Computed values

Compound  Symmetry  Theory  Mean Bader charge (Tb) [e]  Mean Bader charge (O) [e]  Mean Bader charge (H) [e]
hexagonal Tb(OH)₃  P6₃/m  r2SCAN  2.27  -1.30  0.55